Computed values

Q: What does DFT-r2SCAN give for Y5S6 in C2/m?
A: The theoretical electronic band gap is 0.00 eV.

Q: What does the study of doping limits (r2SCAN, against HSE06's band edges) give for Cu2TiTe3 in C2/m?
A: The E_C − E_F at the n-type doping limit is -0.02 eV and the E_F − E_V at the p-type doping limit is -0.50 eV.

Q: What does DFT-PBEsol give for In2W3O12 (indium tungstate) in Pbcn?
A: The Wulff-averaged surface energy is 0.50 J/m2, the surface area fraction of the dominant form on the equilibrium crystal shape is 35 %, the flatness of the equilibrium crystal shape is 1.262, the particle elongation (Gibbs–Wulff construction) is 1.05, the equilibrium crystal shape (ECS) sphericity Ψ is 0.89 and the ΔE_f (5 nm particle) is -1.928 eV/atom.

Task: estimate the DFT-r2SCAN result for the (001) surface plane of Mo2Er2C3 in C2/m.
Answer: work function Φ 4.26 eV

Q: What does DFT-r2SCAN give for PaN (protactinium nitride) in Fm-3m?
A: The bulk modulus is 234 GPa.

Task: estimate the r2SCAN+rVV10 result for CdIn4P4Se in R3m.
Answer: cell volume per atom 26.0 Å^3/atom

Q: What does DFT-r2SCAN give for Co6ZrY in R3m?
A: The magnetic moment per atom is 0.97 μ_B/atom.

Q: What does r2SCAN+rVV10 give for PtCuAsSe2 in P2/c?
A: The formation energy per atom is 0.00 eV/atom.

Task: estimate the DFT-HSE06 result for alpha-calcium zinc phosphate.
Answer: theoretical minimum direct energy gap 5.87 eV, volumetric mass density 3.56 g/cm3 and energy relative to competing phases -16 meV atom⁻¹

Task: estimate the a learned potential (on structures that it relaxed and DFT didn't) result for Sn2TiO4 in P42/mbc (ion: O, by: vacancy, directions: 1).
Answer: diffusion barrier of oxygen vacancies along the easiest route, computed with a machine-learning force field (MLFF) 0.64 eV

Q: What does r2SCAN+rVV10 give for Mg2SrSb2 in P-3m1?
A: The lowest antisite pair formation energy is 2.46 eV.

Q: What does DFT-r2SCAN give for Ti3Mn2Rh in P-3m1?
A: The magnetic moment per atom is 0.09 μ_B/atom.